Simulation summary

Ti<sub>3</sub>NbAl<sub>8</sub> in No. 8, uniaxially strained by +2% along [010] by WC -> density of states within about 0.4 eV of the Fermi energy 0.457 states/eV per atom
Cr<sub>4</sub>Fe<sub>2</sub>AlGa in No. 59 by MS-PBEl -> density of states within about 0.4 eV of the Fermi energy 0.715 states/eV per atom
ZrTiWTe<sub>6</sub> in No. 163 by HSE06 hybrid DFT -> density of states within about 0.4 eV of the Fermi energy 0.433 states/eV per atom
Ga<sub>2</sub>Al<sub>6</sub>N<sub>4</sub>Sb<sub>3</sub>As in No. 8, uniaxially strained by +3% along [010] by DFT (PBEsol) -> density of states within about 0.4 eV of the Fermi energy 0.230 states/eV per atom, energy difference ΔE with respect to the unstrained lattice 3.967 meV per atom, tension-positive uniaxial stress 2.418 GPa
SbGaNAs in No. 25 by HSE06 hybrid DFT (remark: doubtful) -> density of states within about 0.4 eV of the Fermi energy 0.218 states/eV per atom
PtTeSe in No. 164 by DFT-LDA -> density of states within about 0.4 eV of the Fermi energy 0.354 states/eV per atom
Ba<sub>5</sub>Ga<sub>5</sub>Sn in No. 187, (0001) plane strained biaxially by +2.4% by r2SCAN+D3(BJ) -> density of states within about 0.4 eV of the Fermi energy 0.366 states/eV per atom, energy difference ΔE with respect to the unstrained lattice 6.599 meV per atom, average in-plane stress (tensile positive) 0.858 GPa
FeCo<sub>6</sub>Ga<sub>3</sub> in No. 11, uniaxially strained by -1.5% along [100] by HSE06 hybrid DFT -> density of states within about 0.4 eV of the Fermi energy 0.284 states/eV per atom, spin polarisation in the vicinity of the Fermi level -16.16 %, max. atomic spin moment m<sub>s</sub> 3.253 μ_B
Sr<sub>2</sub>Mg<sub>2</sub>SiGa in No. 11 by r2SCAN meta-GGA -> density of states within about 0.4 eV of the Fermi energy 0.383 states/eV per atom
Na<sub>6</sub>FeS<sub>4</sub> in No. 186 by SOGGA -> density of states within about 0.4 eV of the Fermi energy 0.303 states/eV per atom, spin polarisation in the vicinity of the Fermi level -99.73 %, max. atomic spin moment m<sub>s</sub> 3.189 μ_B
IrCo<sub>6</sub>Ni<sub>5</sub> in No. 65, +4.5% strain along [001], no Poisson relaxation by DFT (PBEsol) -> density of states within about 0.4 eV of the Fermi energy 1.232 states/eV per atom, spin polarisation in the vicinity of the Fermi level -53.39 %, max. atomic spin moment m<sub>s</sub> 1.756 μ_B, energy difference ΔE with respect to the unstrained lattice 21.80 meV per atom, tension-positive uniaxial stress 13.95 GPa
HfTaO<sub>4</sub> in No. 129 by DFT (PBEsol) (remark: doubtful: the average over energy may be far from the value at the Fermi level itself, and can even change the other way) -> density of states within about 0.4 eV of the Fermi energy 0.653 states/eV per atom
V11Cu in Immm by r2SCAN+rVV10 (remark: doubtful: the average over energy may be far from the value at the Fermi level itself, and can even change the other way) -> density of states within about 0.4 eV of the Fermi energy 1.187 states/eV per atom
Hf<sub>2</sub>Ir<sub>2</sub>Co<sub>2</sub>InGa in No. 115, ordering with P-4m2 symmetry, 100% of pairs unlike by r2SCAN meta-GGA -> density of states within about 0.4 eV of the Fermi energy 0.278 states/eV per atom, spin polarisation in the vicinity of the Fermi level 74.74 %, max. atomic spin moment m<sub>s</sub> 1.284 μ_B
Zr<sub>8</sub>In<sub>4</sub>Cd<sub>3</sub>Ga in No. 139, -1.5% strain along [001], no Poisson relaxation by rMS-RPBEl -> density of states within about 0.4 eV of the Fermi energy 0.705 states/eV per atom
Sn5Pb4Si3 in P3m1 by DFT (PBEsol) -> density of states within about 0.4 eV of the Fermi energy 0.254 states/eV per atom
Nb2SeS in Pmm2, Pmm2 order with 25% unlike pairs by DFT (PBEsol) -> density of states within about 0.4 eV of the Fermi energy 0.646 states/eV per atom
Ag3Rh3Ir6Al4 in Cm, at 8 GPa by r2SCAN meta-GGA -> density of states within about 0.4 eV of the Fermi energy 0.782 states/eV per atom
MgLaPtIn<sub>3</sub> in No. 51, (001) plane strained biaxially by -4.5% by vdW-DF-C09 -> density of states within about 0.4 eV of the Fermi energy 0.359 states/eV per atom
CoHgF<sub>2</sub> in No. 166, AFM ↑↑↓↓ by DFT-LDA -> density of states within about 0.4 eV of the Fermi energy 0.876 states/eV per atom, max. atomic spin moment m<sub>s</sub> 2.379 μ_B, ΔE with respect to the parallel-spin start 135.4 meV per Co atom
NbAlHfN₃ in P3m1 by HSE06 hybrid DFT -> density of states within about 0.4 eV of the Fermi energy 0.148 states/eV per atom
Nb<sub>4</sub>Ru<sub>4</sub>CN<sub>3</sub> in No. 107 by rMS-RPBEl -> density of states within about 0.4 eV of the Fermi energy 0.612 states/eV per atom
NbRe<sub>3</sub>S<sub>4</sub>Se<sub>4</sub> in No. 187 by HSE06+D3(BJ) -> density of states within about 0.4 eV of the Fermi energy 0.443 states/eV per atom
La<sub>2</sub>PtAuGa<sub>4</sub>Al<sub>8</sub> in No. 139 by AM05 -> density of states within about 0.4 eV of the Fermi energy 0.244 states/eV per atom